DFT results

With PBEsol on r2SCAN+rVV10 geometries, we obtain for a free-standing (101) slab of polar orthorhombic (Pca21) Hf0.5Zr0.5O2 with 8 cation layers (polar axis along c, alternating Hf/Zr layers, 1 OH⁻ added to the positive face and 1 H⁺ to the negative face per 1×2 cell (74 Å²)) (remark: not checked against measurements) a ΔE_bulk of the parent phase relative to the m-phase (P21/c) of 55.2 meV per cation.

Calculations on a free-standing (001) film of 5 cation layers cut from non-polar orthorhombic (Pbcn) ZrO2 (indexed on a 5.0 × 5.6 × 5.2 Å cell, bare) with HSE06 on r2SCAN+rVV10 geometries (remark: not checked against measurements) yield a ΔE_bulk of the parent phase relative to the m-phase (P21/c) of 112.1 meV per cation.